Computed values

When La on C's site in C [Fd-3m] (charge +1) is calculated with r²SCAN, the La displacement from the ideal lattice site is 0.33 angstrom.